First-principles data

At the hybrid DFT (HSE06) level, a Si dangling bond (backed by three Si) with added OH near the interface of nitrided SiO2 on Si(001) (d_int = 1.4 Å (in Si, from interface #1)) (remark: one site in one model; the site was built around H, so may be tight; a lower structure may be missing; not checked against measurements) shows a binding energy with respect to a gas-phase OH radical, positive when bound, with charge q = 0 before and after of 4.65 eV, a binding energy (positive if bound) relative to a free OH radical (Fermi level at the VBM of Si) of 4.65 eV, a binding energy (positive if bound) relative to a free OH radical (Fermi level at mid-gap of Si) of 4.65 eV and a binding energy (positive if bound) relative to a free OH radical (Fermi level at the CBM of Si) of 4.34 eV.